{"formula": "Hf2ZnCd", "sg": "P4/mmm, tetragonal", "case": "on the lattice of Hf2ZnIn", "xc": "rev-vdW-DF2", "electronic DOS in a window of about ±0.2 eV centered on the Fermi energy [states/eV per atom]": 0.942, "average electron speed at the Fermi level [10⁵ m/s]": 3.765}